Computed values

compound  case  method  remark  core-level Si 2p binding-energy shift (relative to the mean line inside the 4H-SiC without the defect) [eV]
nitrided SiO2 layer on (11-20)-oriented 4H-SiC  Si atom (bonded to 4 C at 1.88 to 1.91 Å; 4.2 Å from the defect's centre; 5.3 Å into the 4H-SiC from the interface) at interstitial H (charge +1; 1.9 Å into the 4H-SiC from the interface) in a stack  HSE06 ΔSCF  atoms' shifts narrowly missed their lab check; one small model of the interface; the frozen core made Si's shifts 12% too large in test molecules  0.45